Benchmark for V5P3N (P63/mcm)

Lattice constant c. Experiment gives 4.771 Å (filled Mn5Si3 type). Calculations give 5.066 Å with DFT-r2SCAN.

Lattice constant a. Measurements give 6.88 Å (filled Mn5Si3 type). Calculations give 6.828 Å with DFT-r2SCAN.